* (101) surface of α-cristobalite SiO2 with 4.9 Q³ silanols/nm², band of the O-H stretch of weakly hydrogen-bonded OH bonded to Si (the lower in wavenumber of 2 such; 3 modes per cell) at the reacting site before the step O-SiMe3* + BCl3 → O-BCl2* + SiMe3Cl (earlier: SiMe3(NMe2) binds at O-H and loses NMe2 as HNMe2), supercell cross-section 1.6 nm²: rev-vdW-DF2 ⟨d⟩ of the stretching bonds 0.981 Å